When gaseous SO2F2 (name: sulfuryl fluoride) is calculated with CCSD(T)//ωB97X-D3(BJ) (remark: not checked against measurements), the IP_vert is 13.57 eV, the adiabatic IE is 12.97 eV and the anion vertical detachment energy is 4.11 eV.